formula; symmetry; system; theory; remark; result
CdS; P-6m2; -; LDA; -; "near-Fermi-level density of states (DOS, window half-width ≈ 0.4 eV) 0.232 states/eV per atom; energy relative to zinc blende 293.0 meV/atom"
Ti3Hf3C4Si2; P3m1; -; AM05; -; near-Fermi-level density of states (DOS, window half-width ≈ 0.4 eV) 0.279 states/eV per atom
BaSb2; Pa-3; -; PBE+D3(BJ); -; "near-Fermi-level density of states (DOS, window half-width ≈ 0.4 eV) 1.232 states/eV per atom; E − E(P21/m) 564.6 meV/atom"
Si2CGe; P3m1; at 4 GPa; optB86b-vdW; -; near-Fermi-level density of states (DOS, window half-width ≈ 0.4 eV) 0.283 states/eV per atom
HfSnSe4; Imma; -; MS2; -; near-Fermi-level density of states (DOS, window half-width ≈ 0.4 eV) 0.142 states/eV per atom
Ni8GeSi7; Cm; -1.5% biaxial strain in the (001) plane; LDA; -; near-Fermi-level density of states (DOS, window half-width ≈ 0.4 eV) 0.274 states/eV per atom
ScMn2AlC; P4/mmm; ferromagnetic (001) planes stacked antiferromagnetically; LDA; -; "near-Fermi-level density of states (DOS, window half-width ≈ 0.4 eV) 0.750 states/eV per atom; maximum local spin moment 1.252 Bohr magnetons"
Ni3O4 spinel; -; -; PBEsol; doubtful; "near-Fermi-level density of states (DOS, window half-width ≈ 0.4 eV) 0.508 states/eV per atom; maximum local spin moment 1.022 Bohr magnetons"